Simulation summary

Q: What does r²SCAN+rVV10 give for Fm-3m Li2Se(110) on P4mm PbTiO3(100)?
A: The ideal work of separation is 0.985 J/m^2, the shortest film–substrate distance is 2.07 Å and the interfacial dipole is 0.899 eV.

Q: What does r²SCAN+rVV10 give for cubic HfRu(100) on a cubic Au(100) substrate, fit 2?
A: The ideal work of separation is 4.00 J/m^2, the shortest film–substrate distance is 2.73 Å and the work function difference (HfRu minus Au) is -0.844 eV.

Task: estimate the r²SCAN+rVV10 result for P42/mnm TiO2(110) on F-43m SiC(110).
Answer: ideal work of separation 1.84 J/m^2, shortest film–substrate distance 1.45 Å and interfacial dipole -0.0747 eV

Task: estimate the r²SCAN+rVV10 result for hexagonal MoP(10-10) on a cubic MgSe2(100) substrate (remark: this method failed a lab check: work of separation).
Answer: ideal work of separation 0.670 J/m^2

Task: estimate the r²SCAN+rVV10 result for Fm-3m Ar(100) on Fm-3m NaF(100).
Answer: ideal work of separation 0.131 J/m^2, shortest film–substrate distance 3.34 Å and interfacial dipole -0.105 eV

Task: estimate the r²SCAN+rVV10 result for I-42d AgGaS2(101) on Pc Ag2ZnSiS4(010).
Answer: ideal work of separation 0.423 J/m^2, shortest film–substrate distance 2.34 Å and interfacial dipole -0.0715 eV

Q: What does r²SCAN+rVV10 give for tetragonal CuBSe2(103) on a tetragonal CuGaS2(103) substrate?
A: The ideal work of separation is 1.71 J/m^2, the shortest film–substrate distance is 1.93 Å and the interfacial dipole is -0.469 eV.

Task: estimate the r²SCAN+rVV10 result for the ZnF2(110)–Cd(0001) interface (remark: this method failed a lab check: a work of adhesion's change between two substrates).
Answer: ideal work of separation 0.580 J/m^2, work of adhesion Wad (at most 2γ_metal) 0.585 J/m^2 and angle of contact 74.2 °

Task: estimate the r²SCAN+rVV10 result for tetragonal Zr2Ni(110) on an orthorhombic Cu3Al(100) substrate.
Answer: ideal work of separation 3.61 J/m^2, shortest film–substrate distance 2.78 Å and work function difference (Zr2Ni minus Cu3Al) -1.49 eV

Task: estimate the r²SCAN+rVV10 result for tetragonal Ba3SiO5(001) on a cubic SrO(100) substrate.
Answer: ideal work of separation 0.585 J/m^2, shortest film–substrate distance 2.42 Å and interfacial dipole -0.582 eV

Q: What does r²SCAN+rVV10 give for rhombohedral TlBiS2(10-14) on a monoclinic Ga2O3(100) substrate?
A: The ideal work of separation is 0.562 J/m^2, the shortest film–substrate distance is 2.55 Å and the interfacial dipole is -0.759 eV.

Task: estimate the r²SCAN+rVV10 result for rhombohedral RbHoO2(0001) on a hexagonal MoTe2(0001) substrate.
Answer: ideal work of separation 0.295 J/m^2, shortest film–substrate distance 3.97 Å and interfacial dipole -2.58 eV

Q: What does r²SCAN+rVV10 give for cubic Li(110) on a tetragonal Ti4O5(001) substrate, fit 2?
A: The ideal work of separation is 1.63 J/m^2, the shortest film–substrate distance is 1.89 Å and the work function difference (Li minus Ti4O5) is 1.18 eV.

Task: estimate the r²SCAN+rVV10 result for P-3m1 TiS2(0001) on P63mc CdSe(0001)A.
Answer: ideal work of separation 0.363 J/m^2, shortest film–substrate distance 2.92 Å and interfacial dipole 0.236 eV

Task: estimate the r²SCAN+rVV10 result for P63/mmc Tc(0001) on C2/c Nb2O5(100) (remark: this method failed a lab check: work of separation).
Answer: ideal work of separation 2.04 J/m^2

Task: estimate the r²SCAN+rVV10 result for tetragonal HfSiO4(101) on a cubic ZnS(110) substrate.
Answer: ideal work of separation 0.942 J/m^2, shortest film–substrate distance 2.05 Å and interfacial dipole -1.25 eV

Task: estimate the r²SCAN+rVV10 result for Fm-3m PtIn2(110) on Fd-3m Ti2C(110).
Answer: ideal work of separation 3.79 J/m^2, shortest film–substrate distance 2.62 Å and work function difference (PtIn2 minus Ti2C) 0.933 eV

Q: What does r²SCAN+rVV10 give for tetragonal InGaP2(112) [zincblende (110)] on an orthorhombic ZnGeN2(010) substrate?
A: The ideal work of separation is 1.55 J/m^2, the shortest film–substrate distance is 1.72 Å and the interfacial dipole is -0.181 eV.

Task: estimate the r²SCAN+rVV10 result for hexagonal MoP(10-10) on a tetragonal Ca4As2O(001) substrate (remark: this method failed a lab check: work of separation).
Answer: ideal work of separation 1.04 J/m^2

Q: What does r²SCAN+rVV10 give for orthorhombic KAs(010) on a tetragonal HfSiO4(100) substrate?
A: The ideal work of separation is 0.400 J/m^2, the shortest film–substrate distance is 2.56 Å and the interfacial dipole is -1.67 eV.

Task: estimate the r²SCAN+rVV10 result for cubic Pt(100) on a cubic ThSe(100) substrate.
Answer: ideal work of separation 3.91 J/m^2, shortest film–substrate distance 2.58 Å and work function difference (Pt minus ThSe) 3.14 eV

Task: estimate the r²SCAN+rVV10 result for hexagonal ZnS(10-10) [4H polytype] on an orthorhombic Cu2CdGeS4(010) substrate.
Answer: ideal work of separation 0.554 J/m^2, shortest film–substrate distance 2.30 Å and interfacial dipole 0.259 eV

Task: estimate the r²SCAN+rVV10 result for cubic Xe(100) on a trigonal CaIr2P2(10-10) substrate.
Answer: ideal work of separation 0.236 J/m^2, shortest film–substrate distance 2.95 Å and interfacial dipole -0.662 eV

Task: estimate the r²SCAN+rVV10 result for orthorhombic MoO3(100) on a GaSe(0001) [P-6m2] substrate.
Answer: ideal work of separation 0.180 J/m^2, shortest film–substrate distance 3.11 Å and interfacial dipole 1.32 eV